substitutional Rh on the W site in freestanding 2H-WSe₂ monolayer
functional: r2SCAN+rVV10
most stable charge with Fermi level in mid gap: 0.00 e